Simulation summary

Compound & Symmetry & Case & Theory & Remark & ΔE$_{sub}$ [eV] \\
\hline
PtCu$_{3}$ & #221 & Sn at the Pt position, site fraction 1/8 & MS-PBEl & doubtful: it includes the strain energy of another functional's geometry & -0.01 \\